DFT results

* lanthanum gallium garnet in Ia3̄d, No. 230: r²SCAN position of the strongest infrared absorption band 307 1/cm, maximum IR mode intensity 5194 km/mol, combined IR intensity of all vibrational modes 14610 km/mol, highest infrared-active longitudinal optical mode frequency 667 1/cm
* SnSmF₇ in P2₁/c, No. 14: r²SCAN position of the strongest infrared absorption band 562 1/cm, maximum IR mode intensity 422 km/mol, combined IR intensity of all vibrational modes 2423 km/mol, highest infrared-active longitudinal optical mode frequency 647 1/cm
* ZrBa₂Se₄ in I4/mmm, No. 139: r²SCAN+rVV10 and r²SCAN position of the strongest infrared absorption band 249 1/cm, maximum IR mode intensity 1746 km/mol, combined IR intensity of all vibrational modes 4145 km/mol, highest infrared-active longitudinal optical mode frequency 307 1/cm
* C₁₆H₁₆CdN₆O₈ in P1̄, No. 2: r²SCAN+rVV10 and r²SCAN position of the strongest infrared absorption band 1604 1/cm, maximum IR mode intensity 1953 km/mol, combined IR intensity of all vibrational modes 10349 km/mol, highest infrared-active longitudinal optical mode frequency 3195 1/cm
* TiSc₂O₅ in Pnma, No. 62: r²SCAN position of the strongest infrared absorption band 635 1/cm, maximum IR mode intensity 1801 km/mol, combined IR intensity of all vibrational modes 11448 km/mol, highest infrared-active longitudinal optical mode frequency 888 1/cm
* Ca3Al3SbSi2O14 in P321: r²SCAN position of the strongest infrared absorption band 912 1/cm, maximum IR mode intensity 2031 km/mol, combined IR intensity of all vibrational modes 15414 km/mol, highest infrared-active longitudinal optical mode frequency 1053 1/cm
* germanium telluride in Pnma, No. 62: r²SCAN+rVV10 and r²SCAN position of the strongest infrared absorption band 135 1/cm, maximum IR mode intensity 235 km/mol, combined IR intensity of all vibrational modes 421 km/mol, highest infrared-active longitudinal optical mode frequency 185 1/cm
* gamma-Zr(H₂PO₄)(PO₄)·2H₂O: r²SCAN+rVV10 and r²SCAN position of the strongest infrared absorption band 3087 1/cm, maximum IR mode intensity 2293 km/mol, combined IR intensity of all vibrational modes 21407 km/mol, highest infrared-active longitudinal optical mode frequency 3621 1/cm